With DFT-r2SCAN, we obtain for the N-Si pair (N_O–Si_Hf) in hafnium silicate in No. 141 (remark: N_O–Si_Hf(+4) may not be converged) a (4+/3+) transition level above the valence band of -0.10 eV. With r²SCAN+rVV10 with HSE06 band edges, we obtain for a vacancy on the O sublattice (V_O) in iodosyl sulfate in No. 15 (site 8f at 0.22 0.49 0.14) a (0/1−) acceptor level above the valence band of 2.10 eV, a (0/1−) acceptor level below the conduction band of 0.98 eV, a (1−/2−) double acceptor level above the valence band of 2.57 eV and a (1−/2−) double acceptor level below the conduction band of 0.51 eV.